Calculated properties

Na2PtC2 (#164) by r²SCAN+rVV10 (remark: with spin-orbit coupling) → formation energy with respect to competing phases 35 meV/atom
CaScTl (#194) by r²SCAN (remark: with spin-orbit coupling) → formation energy with respect to competing phases 54 meV/atom